DFT results

hexagonal ZrMg$_{15}$ (space group P$\bar{6}$m2) was studied in r2SCAN, where its energy of formation equals 0.0 eV/atom.
Within r2SCAN, rhombohedral Pd$_{6}$Ba$_{2}$SiB (space group R$\bar{3}$m) is found to have an electrons per atom (filled shells, Ba 5p) of 6.0, a band centre from the Fermi level (filled shells, Ba 5p) of -13.41 eV, an electrons per atom (filled shells, Pd 4d) of 9.4, a band centre from the Fermi level (filled shells, Pd 4d) of -3.15 eV, an electrons per atom (filled shells, Si 3p) of 3.1 and a band centre from the Fermi level (filled shells, Si 3p) of -3.22 eV.